1. cubic perovskite strontium zirconium trioxide: r²SCAN+rVV10 E$_{form}$ -3.6 eV/atom; vs measured: SrZrO3 (Pnma): formation enthalpy = -1767.3 kJ/mol, or -3.6634 eV/atom (298 K)
2. CaYPd4Au2 in I4/mmm: r²SCAN E$_{form}$ -0.8 eV/atom
3. BaRu2Sb2 in I4/mmm: r²SCAN E$_{form}$ -0.5 eV/atom
4. Rb$_{2}$Pd$_{3}$S$_{4}$ in Fmmm: r²SCAN E$_{form}$ -0.9 eV/atom